First-principles data

zinc blende gallium arsenide, point defect $\mathrm{V_{As}}$, charge +1, atom: As with 4 Ga at 2.40 to 2.49 Å, 4.0 Å from the defect by HSE06 ΔSCF on r²SCAN geometries (remark: such values missed their lab check; one k-point can split like atoms by about 0.3 eV) -> core-level As 3d binding-energy shift (relative to the perfect crystal) 0.38 eV